Q: What does PBEsol on HSE06 geometries give for Al on a lattice site paired with N on a lattice site in Ge (germanium) (at the measured lattice, charge -1, spin 1/2, about Cs symmetry, nucleus: Ge with 4 Ge at 2.45 Å, 6.2 Å from the atom with the most spin, mean of 2 alike) (remark: this charge is never the stable one; the isotropic part lacks core polarization)?
A: The a_iso(⁷³Ge) is -10.4 MHz and the uniaxial part (A∥ − A_iso)/2 of the Ge-73 hyperfine tensor is -0.89 MHz.